We ran r2SCAN on FePt2Ni2 in C2/m and found that its a is 4.637 Å, its b-axis length is 2.679 Å, its c-axis lattice parameter is 10.63 Å, its mass density is 14.32 g/cc, its mean distance to the closest neighbouring atom is 2.518 Å and its mean Fe–neighbor distance (12 nearest neighbors) is 2.555 Å.
When CuGeLu in P6₃/mmc, hexagonal is calculated with HSE12s+SOC, the V/N is 18.4 Å3/atom.